hexagonal SrCuSb (P63/mmc), (0001)-oriented surface, half a layer of Sr termination above CuSb by r²SCAN+rVV10 -> tensile surface stress averaged over directions 0.1 N/m
tetragonal CaSc4Pd5 (P4/mmm), (1 0 0)-oriented surface, CaSc4 termination above 5 Pd by r2SCAN meta-GGA -> work function 3.42 eV
theta-aluminum oxide, complex formed by a hydrogen interstitial and a hydrogen interstitial (H_i–H_i) by HSE06 hybrid DFT -> net spin moment (charge +2) 0 μB, net spin moment (charge 0) 0 μB, net spin moment (charge -2) 0 μB
MnRh2O4 (Fd-3m), (100) surface, ending in half a plane of Mn over 2 O by r²SCAN+U -> moment within spheres of topmost atoms (Mn) 4.16 μB